Calculated properties

| formula | space group | case | functional | remark | result | experiment |
|---|---|---|---|---|---|---|
| Mg2SnBr6 | C2/m | - | PBE0@PBE | - | computed band-gap energy 4.08 eV | - |
| CuInF4 | C2/m | (100) surface, 13.7 Å film | GGA-PBEsol | - | γ_surf 0.69 J m-2 | - |
| Cd2ZnSe3 | I-4m2, no. 119 | (100) surface plane, 8.5 Å film | PBE+D3(BJ) | - | ionisation energy 5.74 eV | - |
| MgAl3 | Cmmm, no. 65 | neutral aluminum vacancy (next to 8 Al and 4 Mg), 32-atom cell, Mg-rich | PET-OMat-S (machine-learned potential) | - | energy of formation 0.72 eV | - |
| Sr2TiNbO6 | P4/mmm, no. 123 | - | vdW-DF | - | computed band-gap energy 0.00 eV | - |
| HfTa2C3 | I4/mmm | P substituting for C (next to 4 Hf and 2 Ta), 1 in 15 | MACE-MPA-0 (machine-learned potential) | - | energy of substitution 1.32 eV | - |
| Zn4Te3S | P-43m, no. 215 | - | PET-MAD-S 1.6+D3(BJ) (machine-learned potential) | - | V/N 25.6 A^3/atom | - |
| PdInSn | P3m1, no. 156 | (11-20) surface plane, 8.6 Å film | GGA-PBE | doubtful | N(E) within ~0.2 eV of E_F 0.479 states/eV per atom | - |
| VSi3C4 | P3m1, no. 156 | nitrogen at the carbon position (site 4 of 4), 1 in 16 | SevenNet-l3i5 (machine-learned potential) | - | energy of substitution -1.20 eV | - |
| hcp K | P63/mmc | (0001) surface, 11.7 Å film | PET-OMAD-S (machine-learned potential) | - | γ_surf 0.06 J m-2 | K (bcc, Im-3m): mean surface energy 0.149 J/m² |
| Al3InPAs3 | Amm2, no. 38 | neutral arsenic vacancy (next to 3 Al and 1 In), 32-atom cell, from the pure elements | SevenNet-l3i5 (machine-learned potential) | - | energy of formation 3.03 eV | - |
| SnSiO4 | Pc, no. 7 | - | GGA-PBEsol | - | computed width of the largest electronic gap close to E_F 2.820 eV; computed electronic gap between occupied and empty levels 2.820 eV | - |
| fluorite-type PtAl2 | - | - | GGA-PBEsol | - | N(E) within ~0.4 eV of E_F 0.391 states/eV per atom | - |
| Bi2Sb2Se3Te3 | Cm, no. 8 | - | GGA-PBE | doubtful | hole effective mass (harmonic mean over directions) 0.441 mₑ | - |
| eta-Ta2N3 | - | (100) surface plane, 8.2 Å film | GGA-PBEsol | - | N(E) within ~0.2 eV of E_F 0.273 states/eV per atom | - |
| Ba2TiSnO6 | Fm-3m | - | GGA-PBE | - | ΔE_f -2.67 eV atom⁻¹ | - |
| Sb2Te3 | Pnma, no. 62 | 2D sheet, 2 layers | DFT-LDA | doubtful | m_e* 0.16 mₑ | - |
| CuNi3 | Pm-3m, no. 221 | - | CHGNet 0.3.0 (machine-learned potential) | - | V/N 11.0 A^3/atom | - |
| rhombohedral CsGeCl3 | R3m, no. 160 | (11-20) surface plane, 3.9 Å film | GGA-PBEsol | - | conduction band minimum below the vacuum level 2.30 eV | - |
| IrSbTe | Pca2_1, no. 29 | (100) surface plane, 12.8 Å film | GGA-PBE | - | ionisation energy 4.69 eV | - |
| InGaSe2 | P-6m2, no. 187 | lead at the gallium position, 1 in 8 | PBE+D3(BJ) | doubtful: the moment doesn't fit the electron count, so bands are partly filled on this k-mesh | total magnetization of the cell 0.556 Bohr magnetons; maximum local spin moment 0.089 Bohr magnetons | - |
| TaMo | Cmmm, no. 65 | (100) surface plane, 9.7 Å film | GGA-PBE | - | average nearest-neighbour interatomic distance 2.695 Å; film thickness t from the outermost nuclear positions 7.934 Å; shortest interatomic distance 2.636 Å | - |
| wurtzite AlAs | P63mc | - | r²SCAN | doubtful: it includes the strain energy of another functional's geometry | ΔE_f -0.62 eV atom⁻¹ | AlAs (F-43m): formation enthalpy -27.8 kcal/mol (298 K) |
| VPt2Se6 | C2/m | sheet, 2 layers | GGA-PBE | doubtful: the cells may differ in a second way, such as a distortion that only some of them made, so their differences needn't come from the stated change | maximum local spin moment 1.489 Bohr magnetons | - |
| BaTiO3 | Pm, no. 6 | neutral titanium vacancy, 30-atom cell | GGA-PBEsol | - | average outward movement of the atoms coordinating the defect site 0.190 Å; maximum host-atom displacement 0.335 Å | - |
| CSi5 | C2/m, no. 12 | arsenic at the carbon position, 1 in 6 | GFN1-xTB (tight binding) | - | N(E) within ~0.4 eV of E_F 0.185 states/eV per atom | - |
| PtS2 | P-3m1 | - | LAK | - | computed band-gap energy 0.35 eV | band gap 0.95 eV |
| BaZrAl4Si3Ge | Pm, no. 6 | - | vdW-DF-C09 | - | BaZrAl4Ge4–BaZrAl4Si4 mixing energy (P2/m endmembers as reference) 2.795 meV atom⁻¹ | - |
| PtPdSe4 | P2_1/c, no. 14 | gold at the palladium position, 1 in 4 | GGA-PBEsol | - | computed electronic gap between occupied and empty levels 0.000 eV | - |
| In2GaAsSb2 | Pm, no. 6 | neutral indium vacancy (site 2 of 4), 24-atom cell | GGA-PBE | - | average outward movement of the atoms coordinating the defect site -0.337 Å; maximum host-atom displacement 0.434 Å | - |
| In2GaSb3 | P3m1, no. 156 | under +2% of biaxial strain in the (0001) plane ({111} on the underlying cubic axes) | DFT-LDA | doubtful | N(E) within ~0.4 eV of E_F 0.070 states/eV per atom | - |
| Fe3Pt2Pd3Ni4 | P2/m, no. 10 | - | r²SCAN | doubtful: it includes the strain energy of another functional's geometry | ΔE_f -0.17 eV atom⁻¹ | - |